DFT results

formula & symmetry & system & method & remark & result \\
\hline
3C-silicon carbide & F-43m & O-for-C substitution, 3C polytype, charge +1, spin 1/2, about Td symmetry, nucleus: O with 4 Si at 1.99 to 2.02 Å, part of the defect, 1.99 Å from the atom with the most spin & PBEsol on HSE06 geometries & the cell is far too small for this state & isotropic ¹⁷O hyperfine constant A$_{iso}$ -100 MHz; oxygen-17 anisotropic hyperfine constant b, defined by A∥ = a + 2b 0.00 MHz; ¹⁷O quadrupole coupling constant 0.00 MHz; N↑ − N↓ in the atom's Voronoi cell 0.019 electrons \\
Nb2GaC MAX phase & P63/mmc & r2SCAN structure & HSE06 + Boltzmann transport with a constant mean free path & the same calculation in r2SCAN missed its lab check; a component's sign depends on the scattering that is assumed; so anisotropic that a polycrystal's value can lie far from the mean & ordinary Hall effect (OHE) coefficient in a weak a-axis magnetic field at 295 K (negative for electrons) -1.21 ×10⁻¹⁰ m³/C; normal Hall coefficient at 295 K in a weak magnetic field parallel to c (negative for n-type conduction) 1.25 ×10⁻¹⁰ m³/C; direction-averaged initial slope dρ_H/dB of the ordinary Hall resistivity at 295 K (negative if electron-like) -0.392 ×10⁻¹⁰ m³/C \\
a-HfO$_{2}$ with a surface OH coverage of 6.7 per nm² & - & reaction HfCp2Cl2 → HfC10H10Cl* + Cl* (HfCp2Cl2 = dichlorobis(cyclopentadienyl)hafnium), in-plane cell area 1.19 nm², pressure of the gas 10 Pa & transition-state theory on r2SCAN+rVV10 & this method missed its lab check on sticking probabilities; one patch of a glass that a learned potential made; the saddle covers only part of the step; with estimated vibrations & log10(A / s⁻¹) for the reaction from the adsorbed state at 250 °C 11.7; decadic logarithm of the rate coefficient in s⁻¹ for reaction out of the adsorbed state at 250 °C 1.0 \\
Rh(111) with an adatom & - & reaction Rh* + 2 HCOOH(g) → Rh(HCOO)2(g) + H2(g) at the added Rh atom (originally bonded to 3 Rh), 1.55 nm² cell & rev-vdW-DF2//r2SCAN+rVV10 & not checked against measurements; its electronic state is in doubt; r2SCAN+rVV10's magnetism here may be an artefact & net reaction energy per atom removed 1.58 eV \\
gas-phase dissociative electron attachment e⁻ + Si(O)MeCl → Si(O)Me⁻ + Cl & - & - & PBE0-D3(BJ)//ωB97X-D3(BJ) & not checked against measurements & thermochemical threshold E$_{th}$(0 K) 2.76 eV \\
clean TiN(100) surface & - & bis(ethylcyclopentadienyl)ruthenium adsorbed on a full inhibitor layer of ethanol (bound by EtOH → C2H5O* + ½ H2; 6.7 per nm²), less one molecule per cell,, in-plane cell area 1.78 nm², pressure of the gas 10 Pa & transition-state theory on rev-vdW-DF2//r2SCAN+rVV10 & not checked against measurements; its electronic state is in doubt; with estimated vibrations & log10(θ) at adsorption-desorption equilibrium for the intact molecule, 250 °C, reactions ignored -9.2 \\
a-Si:H (10% H, H$_{12}$Si$_{108}$ cell) & - & reaction Si-Si + H2 → Si-H + H-Si of one molecule with one Si-Si bond, one typical bond, r = 2.44 Å, CN = 4 for the attacked Si and 4 for the leaving Si, all neighbors Si, leaving-atom angles to the bond 99°/107°/132° & r2SCAN+rVV10 & a learned potential made the glass; other bonds change too; some cells of the glass have a lower form; the highest of 4 saddles; rough, as the saddle's unstable mode wasn't resolved & zero-point energy correction to the transition-state energy relative to the free gas and the empty glass 0.02 eV \\
the gas-phase dissociative ionization e⁻ + GaMeBr → GaBr + CH3⁺ + 2 e⁻ & - & - & ωB97M-V//ωB97X-D3(BJ) & not checked against measurements & thermochemical threshold E$_{th}$(0 K) 10.57 eV \\